Calculated properties

Mo1 Re1 S6 W1, two-dimensional structure; LDA (remark: doubtful: it includes the strain energy of another functional's geometry); mixing energy relative to isostructural WMo$_2$S$_6$ and WRe$_2$S$_6$ sheets: 11.08 meV per atom